Calculated properties

(001) cobalt hydroxide surface (C2/m), outermost layer H, subsurface O; r2SCAN+U+rVV10; outward displacement of the outermost H atoms relative to the slab centre -0.01 Å
CaMoO4 (C2/m), (110) surface, ending in O over O and Ca; r2SCAN meta-GGA; outward displacement of the outermost O atoms relative to the slab centre -0.12 Å
Y-Ni-In compound YNiIn (P6̄2m), (101̄0) face, outermost layer Y, subsurface Ni; r2SCAN meta-GGA; outward displacement of the outermost Y atoms relative to the slab centre -0.24 Å
Yb-Pb compound Yb₂Pb (P6₃/mmc), (101̄0) face, outermost layer a half layer of Yb, subsurface YbPb; r2SCAN meta-GGA; outward displacement of the outermost Yb atoms relative to the slab centre -0.35 Å